Simulation summary

## a-InGaZnO4 at a low density of 5.24 g/cm³, O atom (neighbours Ga at 1.86 Å (which has 4 O), In at 2.03 Å (4 O), Zn at 2.14 Å (4 O); 2.02 Å from the defect) at an O vacancy holding one H (charge +1; as H on metal; the missing O was bonded to 1 In, 2 Ga and 1 Zn; nearest metals Ga at 2.0 Å, Ga at 2.0 Å, Zn at 2.1 Å, In at 2.4 Å and Zn at 3.7 Å)
HSE06 on r²SCAN geometries results
remark: such values missed their lab check; a learned potential made the glass; the structure isn't a minimum in HSE06; the sign means little, as η is near 1
quadrupole coupling C_Q of ¹⁷O: -5.40 MHz
field-gradient asymmetry η: 0.99